First-principles data

We ran r2SCAN+rVV10 on GaGeCO₆ [P1, triclinic] and found that its D_calc is 3.97 g/cm^3, its energy relative to competing phases is 49 meV atom⁻¹ and its E_coh is 5.19 eV/atom.

When Sr2TiReO6 [Fm-3m] is calculated with r2SCAN meta-GGA, the D_calc is 6.86 g/cm^3, the energy relative to competing phases is 18 meV atom⁻¹ and the E_coh is 6.18 eV/atom.

When NbMn6Al6Si8 [I4/mmm] is calculated with r2SCAN meta-GGA, the D_calc is 5.20 g/cm^3, the energy relative to competing phases is 52 meV atom⁻¹, the E_coh is 4.33 eV/atom and the electronic DOS g(EF) is 0.06 per eV per atom.

When Na₂Li₄Mg₂O₅ [P4₂/mnm, tetragonal] is calculated with r2SCAN+U, the D_calc is 2.36 g/cm^3.

We ran r2SCAN meta-GGA on Li₂Zn₃P₂H₂ [P2₁2₁2₁, orthorhombic] and found that its D_calc is 3.58 g/cm^3, its energy relative to competing phases is 39 meV atom⁻¹ and its E_coh is 2.51 eV/atom.

When Ba₂TiSiP₄ [I-42d, tetragonal] is calculated with r2SCAN meta-GGA, the D_calc is 2.64 g/cm^3, the energy relative to competing phases is 197 meV atom⁻¹ and the E_coh is 4.27 eV/atom.

We ran r2SCAN meta-GGA on CuIn₂GeO₆ [Pna2₁, orthorhombic] and found that its D_calc is 6.24 g/cm^3, its energy relative to competing phases is 169 meV atom⁻¹ and its E_coh is 4.42 eV/atom.

We ran r2SCAN meta-GGA on In₂NbO₅ [Pnma, orthorhombic] and found that its D_calc is 6.52 g/cm^3, its energy relative to competing phases is 142 meV atom⁻¹, its E_coh is 5.31 eV/atom and its electronic DOS g(EF) is 0.19 per eV per atom.

We ran r2SCAN+U on TlNiInI₆ [P-1, triclinic] and found that its D_calc is 4.67 g/cm^3 and its energy relative to competing phases is 17 meV atom⁻¹.

When CaIn₂As₂ [R-3m, rhombohedral] is calculated with r2SCAN+rVV10, the D_calc is 5.26 g/cm^3, the energy relative to competing phases is -49 meV atom⁻¹ and the E_coh is 3.49 eV/atom.

When ordered In₀.₅Al₁.₅O₃ [P-1, triclinic] is calculated with r2SCAN meta-GGA, the D_calc is 4.59 g/cm^3, the energy relative to competing phases is 70 meV atom⁻¹ and the E_coh is 5.90 eV/atom.

When Ca₄SnBi₄ [Fd-3m, cubic] is calculated with r2SCAN meta-GGA, the D_calc is 5.84 g/cm^3, the energy relative to competing phases is 174 meV atom⁻¹, the E_coh is 2.96 eV/atom and the electronic DOS g(EF) is 0.75 per eV per atom.

When Ti₂Ta₄VCr₁₁ [P3m1, trigonal] is calculated with r2SCAN meta-GGA, the D_calc is 9.78 g/cm^3, the energy relative to competing phases is 41 meV atom⁻¹, the E_coh is 4.66 eV/atom and the electronic DOS g(EF) is 0.54 per eV per atom.

We ran r2SCAN meta-GGA on ScCo4Al8 [I4/mmm] and found that its D_calc is 4.64 g/cm^3, its energy relative to competing phases is 57 meV atom⁻¹, its E_coh is 4.43 eV/atom and its electronic DOS g(EF) is 0.54 per eV per atom.

When YGa₄N₅ [Cmc2₁, orthorhombic] is calculated with r2SCAN meta-GGA, the D_calc is 5.98 g/cm^3, the energy relative to competing phases is 47 meV atom⁻¹ and the E_coh is 4.81 eV/atom.

We ran r2SCAN meta-GGA on MnRuGa₆ [Pmn2₁, orthorhombic] and found that its D_calc is 7.00 g/cm^3 and its E_coh is 3.54 eV/atom.

We ran r2SCAN meta-GGA on LiBe₄H₅(BH₄)₄ [P4/nmm, tetragonal] and found that its D_calc is 0.53 g/cm^3, its energy relative to competing phases is 3 meV atom⁻¹ and its E_coh is 3.19 eV/atom.

When Au4PCl [Cmcm] is calculated with r2SCAN+rVV10, the D_calc is 10.93 g/cm^3, the energy relative to competing phases is 174 meV atom⁻¹, the E_coh is 3.40 eV/atom and the electronic DOS g(EF) is 0.32 per eV per atom.

In the lab, Rb2SiF6 (Fm-3m) shows a density of 3.3383 g/cm³ (293 K). When Rb₂SiF₆ [Fm-3m, cubic] is calculated with r2SCAN+rVV10, the D_calc is 3.63 g/cm^3 and the E_coh is 4.74 eV/atom.

We ran r2SCAN meta-GGA on Sc₁₆PtGa₆Al₉ [Fm-3m, cubic] and found that its D_calc is 4.33 g/cm^3, its energy relative to competing phases is 82 meV atom⁻¹, its E_coh is 4.30 eV/atom and its electronic DOS g(EF) is 0.35 per eV per atom.

We ran r2SCAN meta-GGA on KNaTc₂O₆ [Fm-3m, cubic] and found that its D_calc is 5.15 g/cm^3, its energy relative to competing phases is 23 meV atom⁻¹, its E_coh is 4.93 eV/atom and its electronic DOS g(EF) is 0.43 per eV per atom.

As measured, K2BaSnTe4 (cubic) has a density of 4.745 g/cm³ (single crystal, calculated from X-ray cell). When K₂BaSnTe₄ [I-42m, tetragonal] is calculated with r2SCAN+rVV10, the D_calc is 4.77 g/cm^3, the energy relative to competing phases is 2 meV atom⁻¹ and the E_coh is 3.35 eV/atom.

We ran r2SCAN meta-GGA on CaSc₂S₄ [Cmcm, orthorhombic] and found that its D_calc is 2.95 g/cm^3 and its E_coh is 5.40 eV/atom.

When Nb₄VN₅ [P6₃/mmc, hexagonal] is calculated with r2SCAN meta-GGA, the D_calc is 7.80 g/cm^3, the energy relative to competing phases is 28 meV atom⁻¹, the E_coh is 6.75 eV/atom and the electronic DOS g(EF) is 0.23 per eV per atom.